compound & symmetry & case & method & remark & result \\
\hline
GaTe & - & sheet & DFT (PBE) & - & lattice constant a 4.127 Å; mean distance to the nearest neighbour 2.589 Å; height between the outermost atoms 5.026 Å \\
ordered Sn$_{0.625}$Ge$_{0.375}$O & #8 & - & DFT-LDA & - & electron effective mass 0.38 m_e \\
ordered Sn$_{0.5}$Ge$_{0.25}$Si$_{0.25}$O$_{2}$ & #35 & - & DFT-LDA & - & volume 10.1 Å³/atom \\
ordered PbSe$_{0.5}$Te$_{0.5}$ & #166 & - & r2SCAN meta-GGA & without LO-TO splitting & highest zone-center phonon 124 cm-1 \\
ordered Ta$_{0.5}$Nb$_{0.5}$NiSi$_{2}$ & #47 & under 2.5 GPa pressure & DFT (PBEsol) & - & volume 13.3 Å³/atom \\
Be1 Li1 P1 & #129 & - & GW (G0W0 from PBE) & - & calculated smallest direct gap 2.444 eV \\
NbMo3S8 & Imm2 & -2.4% uniaxial strain along [100] & GFN1-xTB (tight binding) & - & density of states within about 0.4 eV of the Fermi level 0.303 states/eV per atom; energy relative to the unstrained cell 4.055 meV/atom; uniaxial stress, positive in tension -3.435 GPa \\
ordered Si$_{0.5}$Ge$_{0.5}$O$_{2}$ & #4 & +3% equibiaxial strain in (001) & DFT (PBE) & - & volume 16.9 Å³/atom \\
hafnium germanate & #65 & using the HfSnO$_{4}$ cell parameters & GW (G0W0 from PBE) & - & calculated smallest direct gap 1.728 eV \\
Ga2Se2Te & R-3m & - & DFT-LDA & - & density of states within about 0.2 eV of the Fermi level 0.292 states/eV per atom \\
Au1 Ga1 Zn1 & #216 & - & DFT-LDA & - & elastic constant C44 16.40 GPa; Poisson's ratio (Hill average) 0.452; longitudinal speed of sound in a polycrystal 3.457 km/s; transverse speed of sound in a polycrystal 1.020 km/s; elastic Debye temperature 132.9 K \\
Cl1 P1 Zr1 & #115 & under 2 GPa pressure & HSE06 hybrid DFT & - & calculated smallest direct gap 1.600 eV \\
Be4 Hg1 S1 Se4 & #44 & - & PBE+SOC & - & calculated band gap 1.68 eV \\
Al2 B3 N3 P2 & #8 & - & DFT (PBE) & - & hole mass (harmonic mean over directions) 0.439 m_e \\
ordered NaAl$_{0.5}$In$_{0.5}$Si$_{2}$O$_{6}$ & #5 & - & DFT (PBE) & - & shortest distance from Si to its first shell of neighbours 1.600 Å; longest distance from Si to its first shell of neighbours 1.673 Å \\
RbLiPb2Cl6 & P4/mmm & on the lattice of CsLiPb2Cl6 & DFT-LDA & - & mean distance to the nearest neighbour 2.973 Å; mean distance from the Rb site to its 12 nearest neighbours 3.915 Å \\
ordered InP$_{0.25}$As$_{0.25}$Sb$_{0.5}$ & #82 & - & r2SCAN meta-GGA & - & volume 30.9 Å³/atom \\
Al1 Ga1 Mg1 O4 & #160 & - & SevenNet-0 (machine-learned potential) & - & formation energy -2.42 eV/atom \\
Al1 Ge2 O6 Ta1 & #225 & - & DFT (PBEsol) & - & volume 11.2 Å³/atom \\
In2GaP2As & P3m1 & - & DFT (PBEsol) & - & lattice constant a 4.101 Å; lattice constant c 10.11 Å; density 4.922 g/cm³; mean distance to the nearest neighbour 2.491 Å; shortest distance from As to its first shell of neighbours 2.445 Å; longest distance from As to its first shell of neighbours 2.571 Å \\
rutile iridium dioxide & - & (001) biaxial strain, ε$_{∥}$ = -2.25%, ε$_{⊥}$ = 0 & LAK & - & density of states within about 0.2 eV of the Fermi level 0.440 states/eV per atom \\
Ge1 O6 Pb1 Ti2 & #99 & - & WC & - & formation energy -2.31 eV/atom \\
Ga1 In1 Sb3 Tl1 & #44 & - & DFT (PBEsol) & - & formation energy 0.01 eV/atom \\
Ba4 Hf1 O8 Sn1 & #12 & - & WC & - & volume 16.4 Å³/atom \\